* hydroxylated (001) surface of anatase TiO$_{2}$ with 4.7 terminal OH groups per nm², C atom (in C7H18NSi, which has no bond to the surface; bonded to 2 H and 2 C; one of 2 alike) of reacted trimethyl(pyrrolidino)silane (turned into C7H18NSi (with H from the slab, with no bond to the surface)), θ = 0.78 nm⁻²: r²SCAN+rVV10 (remark: the real surface's full reconstruction is left out; other products may be lower) C-H bond distance 1.09 Å, shortest C–C bond length 1.52 Å, maximum bond distance r$_{max}$(C–C) 1.53 Å, height relative to the topmost heavy atom of the surface before adsorption 1.9 Å